Within SOGGA, ScZrRuPt (F-43m) (+2% biaxial strain in the (001) plane) (remark: without LO-TO splitting) is found to have a highest optical phonon frequency at Γ of 274 cm-1. Within DFT (PBEsol), tetragonal Tl₂Se₅ (I4/m) (remark: without LO-TO splitting) is found to have a highest optical phonon frequency at Γ of 202 cm-1. hexagonal SrHgSi (P6₃/mmc) (uniaxial strain ∥ [0001]: +2.4%, transverse dimensions constant) was studied in DFT (r2SCAN) (remark: without LO-TO splitting), where its highest optical phonon frequency at Γ equals 255 cm-1. Within PET-OMAD-S+D3(BJ) (machine-learned potential), monoclinic C₃IN (P2₁/m) (remark: without LO-TO splitting) is found to have a highest optical phonon frequency at Γ of 2255 cm-1. rhombohedral LuH₂I (R3̄m) was studied in optPBE-vdW (remark: without LO-TO splitting), where its highest optical phonon frequency at Γ equals 1190 cm-1. orthorhombic SnSi₃ (Pmmn) (-2.25% biaxial strain in (010), no Poisson relaxation) was studied in DFT (r2SCAN) (remark: without LO-TO splitting), where its highest optical phonon frequency at Γ equals 519 cm-1. Within hybrid DFT (HSE06), orthorhombic La₄PtIn₃ (Pmm2) (remark: without LO-TO splitting) is found to have a highest optical phonon frequency at Γ of 148 cm-1. Within hybrid DFT (HSE06), TiRuFeGe (F-43m) (+3% uniaxial strain along [001]) (remark: without LO-TO splitting) is found to have a highest optical phonon frequency at Γ of 288 cm-1. LaFe2Ge2 (I4/mmm) was studied in DFT (r2SCAN) (remark: without LO-TO splitting), where its highest optical phonon frequency at Γ equals 317 cm-1. trigonal NaScCdF₆ (P3) was studied in hybrid DFT (HSE06) (remark: without LO-TO splitting), where its highest optical phonon frequency at Γ equals 459 cm-1. Within DFT (PBEsol), TiMoSiGe (Pmm2) (remark: without LO-TO splitting) is found to have a highest optical phonon frequency at Γ of 391 cm-1. Within SevenNet-0 (machine-learned potential), orthorhombic ReRh₂ (Cmcm) (-2% equibiaxial strain in (010)) (remark: without LO-TO splitting) is found to have a highest optical phonon frequency at Γ of 189 cm-1. Ba2AlNbO6 (Fm-3m) (-1.2% uniaxial strain along [111]) was studied in DFT (r2SCAN) (remark: without LO-TO splitting), where its highest optical phonon frequency at Γ equals 769 cm-1. Within hybrid DFT (HSE06), monoclinic Ag₃Tl₂BiO₆ (C2/m) (remark: without LO-TO splitting) is found to have a highest optical phonon frequency at Γ of 552 cm-1. Hf2S (P63/mmc) was studied in DFT (PBEsol) (remark: without LO-TO splitting), where its highest optical phonon frequency at Γ equals 326 cm-1. wurtzite magnesium telluride (+1.5% equibiaxial strain in (0001)) was studied in HSE12s (remark: without LO-TO splitting), where its highest optical phonon frequency at Γ equals 259 cm-1.